| compound | symmetry | system | functional | result | lab value |
|---|---|---|---|---|---|
| ErRhIn | P-62m, No. 189 | - | r2SCAN | ρ_calc 10.33 g/cm3; formation energy with respect to competing phases 8 meV per atom; Fermi-level density of states 0.57 per eV per atom | - |
| PbHfO3 | R-3, No. 148 | - | r2SCAN+rVV10 | ρ_calc 8.79 g/cm3; formation energy with respect to competing phases 76 meV per atom; cohesive energy (E_coh) 6.42 eV per atom | - |
| double perovskite La2ZnTiO6 | - | - | r2SCAN | ρ_calc 6.54 g/cm3; formation energy with respect to competing phases -2 meV per atom; cohesive energy (E_coh) 6.37 eV per atom | - |
| NbPd2Zn | P4/mmm, No. 123 | - | r2SCAN | ρ_calc 10.25 g/cm3; formation energy with respect to competing phases 4 meV per atom; cohesive energy (E_coh) 4.48 eV per atom; Fermi-level density of states 0.47 per eV per atom | - |
| TlCu4Se3 | P4/mmm, No. 123 | - | PBEsol | ρ_calc 7.79 g/cm3; formation energy with respect to competing phases 26 meV per atom; Fermi-level density of states 0.33 per eV per atom | - |
| Hg15Cd16RuO16Se16 | P1 | - | r2SCAN | ρ_calc 7.79 g/cm3; formation energy with respect to competing phases 151 meV per atom; cohesive energy (E_coh) 2.43 eV per atom; Fermi-level density of states 0.05 per eV per atom | - |
| Cd4GeSe6 | Cc, No. 9 | - | r2SCAN+rVV10 | ρ_calc 5.69 g/cm3; formation energy with respect to competing phases 1 meV per atom; cohesive energy (E_coh) 2.94 eV per atom | density 5.75 g/cm³ (monoclinic, calculated from X-ray cell) |
| YNi2In | Pmma, No. 51 | - | r2SCAN | ρ_calc 7.56 g/cm3; formation energy with respect to competing phases -11 meV per atom; cohesive energy (E_coh) 4.42 eV per atom; Fermi-level density of states 0.69 per eV per atom | - |
| MgAs4 | P4_12_12, No. 92 | - | r2SCAN+rVV10 | ρ_calc 4.65 g/cm3; formation energy with respect to competing phases -43 meV per atom; cohesive energy (E_coh) 3.11 eV per atom | density 4.62 g/cm³ |
| TlPt2S3 | P-3m1, No. 164 | - | r2SCAN+rVV10 | ρ_calc 8.96 g/cm3; formation energy with respect to competing phases -34 meV per atom; cohesive energy (E_coh) 4.47 eV per atom | - |
| TiSiO4 | F-43m | - | r2SCAN | ρ_calc 1.89 g/cm3; formation energy with respect to competing phases 85 meV per atom; cohesive energy (E_coh) 6.54 eV per atom | - |
| In36OsTe18Se17 | P3m1 | - | r2SCAN+rVV10 | ρ_calc 5.84 g/cm3; formation energy with respect to competing phases 74 meV per atom; cohesive energy (E_coh) 3.16 eV per atom; Fermi-level density of states 0.11 per eV per atom | - |
| AgSbTe | Pnma, No. 62 | - | r2SCAN | ρ_calc 5.93 g/cm3; formation energy with respect to competing phases 26 meV per atom; cohesive energy (E_coh) 2.62 eV per atom; Fermi-level density of states 0.06 per eV per atom | - |
| MgCd2Te2S | Imm2 | - | r2SCAN+rVV10 | ρ_calc 4.90 g/cm3; formation energy with respect to competing phases 105 meV per atom; cohesive energy (E_coh) 2.90 eV per atom | - |
| Pb7CdSn24Te32 | R3m, No. 160 | - | HSEsol | ρ_calc 7.00 g/cm3; formation energy with respect to competing phases 8 meV per atom | - |
| AuIn31Te16Se32 | P1, No. 1 | non-spin-polarized | r2SCAN+rVV10 | ρ_calc 5.12 g/cm3; cohesive energy (E_coh) 3.20 eV per atom | - |
| ZnAl2O4 spinel | Fd-3m, No. 227 | - | r2SCAN+rVV10 | ρ_calc 4.65 g/cm3; formation energy with respect to competing phases -65 meV per atom; cohesive energy (E_coh) 5.89 eV per atom | density 4.55 g/cm³ (gahnite, given as specific gravity) |
| TiNbSbO6 | P-1, No. 2 | - | r2SCAN | ρ_calc 5.36 g/cm3; formation energy with respect to competing phases 7 meV per atom; cohesive energy (E_coh) 6.03 eV per atom | - |
| Nb5W3 | R-3m, No. 166 | - | r2SCAN | ρ_calc 12.33 g/cm3; formation energy with respect to competing phases 10 meV per atom; cohesive energy (E_coh) 7.04 eV per atom; Fermi-level density of states 0.77 per eV per atom | - |
| CdBe4Te5 | I-4m2, No. 119 | - | r2SCAN | ρ_calc 5.23 g/cm3; formation energy with respect to competing phases 36 meV per atom; cohesive energy (E_coh) 3.21 eV per atom | - |
| Hf2Ti3Ge4 | Pnma, No. 62 | - | r2SCAN | ρ_calc 8.71 g/cm3; formation energy with respect to competing phases -62 meV per atom; cohesive energy (E_coh) 5.52 eV per atom; Fermi-level density of states 0.51 per eV per atom | - |
| PtAuAsS2 | Cmc21 | - | r2SCAN | ρ_calc 8.84 g/cm3; formation energy with respect to competing phases 55 meV per atom; cohesive energy (E_coh) 3.89 eV per atom | - |
| AgHg2AlSe4 | I-4, No. 82 | - | r2SCAN+rVV10 | ρ_calc 6.66 g/cm3; formation energy with respect to competing phases 22 meV per atom; cohesive energy (E_coh) 2.86 eV per atom | - |
| TlSc11Al12N24 | Pm, No. 6 | - | r2SCAN | ρ_calc 3.82 g/cm3; formation energy with respect to competing phases 226 meV per atom; cohesive energy (E_coh) 5.85 eV per atom | - |